We ran PBE on BaMg2Bi2 (P-3m1, #164) and found that its theoretical smallest valence-to-conduction band gap at the same k-point is 0.412 eV. We ran AM05 on Be4La2YScO10 (P1, #1) (-3% uniaxial strain parallel to [001]) and found that its theoretical smallest valence-to-conduction band gap at the same k-point is 4.308 eV. We ran LDA on TiSn3S7Se (P3m1, #156) (remark: doubtful: the gap is so narrow that the bands may be crossed or inverted) and found that its theoretical smallest valence-to-conduction band gap at the same k-point is 0.139 eV. We ran PBE0 on SnGeO4 (F-43m, #216) and found that its theoretical smallest valence-to-conduction band gap at the same k-point is 4.086 eV. Measurements on unstrained GaAs (zincblende, F-43m) find a band gap of 1.4 eV. We ran B3LYP on WZ gallium(III) arsenide (+2.4% uniaxial strain parallel to [0001]) and found that its theoretical smallest valence-to-conduction band gap at the same k-point is 1.390 eV. When AlBN2 (P-4m2, #115) (+2.4% shear deformation between [100] and [001]) is calculated with GW (G₀W₀@PBE), the theoretical smallest valence-to-conduction band gap at the same k-point is 4.504 eV. When a 2D slab of CuGaBr4 is calculated with HSE06, the theoretical smallest valence-to-conduction band gap at the same k-point is 1.916 eV. When InB7N8 (Cmm2, #35) is calculated with optB88-vdW, the theoretical smallest valence-to-conduction band gap at the same k-point is 2.872 eV.